crystal & theory & remark & nearest-neighbour distance from adsorbate Ru to surface Ru [Å] & d(O_ads–Ru_surf), shortest [Å] & longest ruthenium-oxygen bond length in the adsorbate [Å] & d(O–H) in the adsorbate [Å] \\
\hline
Ru(0001) with adsorbed RuO$_3$(OH) & rev-vdW-DF2 & some starts fell apart, so it may be short-lived & 2.48 & 2.00 & 2.08 & 0.98 \\